Computed values

LaRe2B2 (Fddd) was studied in r2SCAN, where its formation energy equals -0.2 eV/atom.
Rb2Al2Sb2O7 (P-3m1) was studied in r²SCAN+rVV10, where its formation energy equals -2.4 eV/atom.
Within r2SCAN, Ti2V2AlC3 (P3m1) is found to have a formation energy of -0.8 eV/atom.
CrTiTe2 (P-3m1) was studied in r2SCAN, where its formation energy equals -0.5 eV/atom.
Li2TlN (Fm-3m) was studied in r2SCAN, where its formation energy equals 0.4 eV/atom.
Within r2SCAN, Li4PbS3 (R-3m) is found to have a formation energy of -1.3 eV/atom.
Within HSE06, KAuPb (P63/mmc) is found to have a formation energy of -0.1 eV/atom.
KPbVO4 (Pnma) was studied in r2SCAN, where its formation energy equals -2.2 eV/atom.